{"compound": "Cu₃InO₂", "space_group": "R3̄m, no. 166", "method": "DFT-PBEsol", "electronic density of states near the Fermi level (within about 0.2 eV) [states/eV per atom]": 0.083}
{"compound": "In₃Ni₂", "space_group": "P3̄m1, no. 164", "method": "DFT (LDA)", "electronic density of states near the Fermi level (within about 0.2 eV) [states/eV per atom]": 0.349}
{"compound": "W₃NbTa₂", "space_group": "Cmmm, no. 65", "system": "+2% (001) biaxial strain", "method": "DFT-PBE", "electronic density of states near the Fermi level (within about 0.2 eV) [states/eV per atom]": 0.719}
{"compound": "Ni₃CdO₄", "space_group": "Pm3̄m, no. 221", "system": "ε_[111] = +0.5%, uniaxial", "method": "DFT (LDA)", "electronic density of states near the Fermi level (within about 0.2 eV) [states/eV per atom]": 0.836}
{"compound": "MoSb", "space_group": "P6̄m2, no. 187", "method": "DFT-PBE", "electronic density of states near the Fermi level (within about 0.2 eV) [states/eV per atom]": 0.503, "mean Fermi velocity ⟨v_F⟩ [10⁵ m/s]": 5.028}
{"compound": "Pt₂ThGe₂", "space_group": "I4/mmm, no. 139", "method": "r²SCAN+SOC", "electronic density of states near the Fermi level (within about 0.2 eV) [states/eV per atom]": 0.453}
{"compound": "GeSi₂C₂Sn", "space_group": "Imm2, no. 44", "method": "DFT (r2SCAN)", "electronic density of states near the Fermi level (within about 0.2 eV) [states/eV per atom]": 0.234}
{"compound": "Sn₃Ag₂Au", "space_group": "Fmm2, no. 42", "system": "ε_[100] = -3%, uniaxial", "method": "DFT-PBEsol", "electronic density of states near the Fermi level (within about 0.2 eV) [states/eV per atom]": 0.346, "elastic strain energy [meV/atom]": 6.003, "uniaxial stress σ (positive in tension) [GPa]": -3.093}
{"compound": "β-tin Ge", "space_group": "I4₁/amd, no. 141", "method": "WC", "electronic density of states near the Fermi level (within about 0.2 eV) [states/eV per atom]": 0.391, "mean Fermi velocity ⟨v_F⟩ [10⁵ m/s]": 13.49}
{"compound": "hcp Ru", "method": "DFT-PBEsol", "remark": "doubtful", "electronic density of states near the Fermi level (within about 0.2 eV) [states/eV per atom]": 0.763}
{"compound": "Co₂Ir", "space_group": "P3̄m1, no. 164", "system": "+2.4% strain along [0001], no Poisson relaxation", "method": "DFT-PBE", "remark": "not the ground state", "electronic density of states near the Fermi level (within about 0.2 eV) [states/eV per atom]": 1.290, "mean Fermi velocity ⟨v_F⟩ [10⁵ m/s]": 3.116, "spin polarisation in the vicinity of the Fermi level [%]": -22.34, "largest atomic spin magnetic moment [μ_B]": 1.740}
{"compound": "Sn₂Ag₃Ni₃", "space_group": "Pmm2, no. 25", "system": "-0.5% (010) biaxial strain", "method": "DFT-PBE", "electronic density of states near the Fermi level (within about 0.2 eV) [states/eV per atom]": 0.613}